MAX-phase Cr₂AlC, Pd_Cr, 1-in-16 replacement; TM (remark: doubtful); N(E) within ~0.4 eV of EF: 0.709 states/eV per atom; spin polarization P close to the Fermi level: 12.75 %; net μ_spin per cell: 10.03 μB; largest local spin magnetic moment μ_spin: 1.207 μB
tetragonal ordered SnSi₁.₅Ge₁.₅C [I4̄m2, No. 119], In_Si (next to 4 C), 1-in-15 replacement; r2SCAN+SOC; N(E) within ~0.4 eV of EF: 0.088 states/eV per atom
BaPtZn [P63/mmc], Al substituting for Zn, 25% Al; DFT-LDA; N(E) within ~0.4 eV of EF: 0.530 states/eV per atom
tetragonal intermetallic MgAg₅Zn [P4/mmm, No. 123], neutral Mgᵢ, 28-site supercell; N12; N(E) within ~0.4 eV of EF: 0.297 states/eV per atom
rhombohedral intermetallic Hf₂NbMo₃ [R3̄m, No. 166], Ta_Hf, 1-in-8 replacement; DFT (PBEsol); N(E) within ~0.4 eV of EF: 0.633 states/eV per atom
orthorhombic intermetallic BaCd₂ [Imma, No. 74], Rb_Ba, 1-in-8 replacement; HSEsol; N(E) within ~0.4 eV of EF: 0.616 states/eV per atom
Sc8C3N [R-3m], neutral C vacancy, 24-atom cell; HSE03; N(E) within ~0.4 eV of EF: 0.556 states/eV per atom
Ti8CN4 [R-3m]; HSEsol; N(E) within ~0.4 eV of EF: 0.411 states/eV per atom
In3Te [Pnma]; DFT-LDA; N(E) within ~0.4 eV of EF: 0.374 states/eV per atom
tetragonal intermetallic TaFeGa₅ [P4/mmm, No. 123]; r2SCAN meta-GGA; N(E) within ~0.4 eV of EF: 0.468 states/eV per atom
HfAuAg [P4/nmm], Ga substituting for Au, 1 in 8; r2SCAN+rVV10; N(E) within ~0.4 eV of EF: 0.386 states/eV per atom
tetragonal Ge₃Si₂C [I4̄m2, No. 119]; r2SCAN meta-GGA; N(E) within ~0.4 eV of EF: 0.047 states/eV per atom